Calculated properties

| compound | system | method | remark | reaction energy for initial slab + free projectile → relaxed slab + outgoing species at rest [eV] |
|---|---|---|---|---|
| clean Si(100) (p(2×2), buckled dimers) | one impact of a neutral 25 eV Ar atom, incident along the normal, on a line that passes 1.31 Å from Si 0.7 Å below the top and 0.90 Å from Si 1.4 Å below the top, slab at 0 K | PBEsol on r²SCAN geometries | not checked against measurements; one trajectory, not a mean | 1.52 |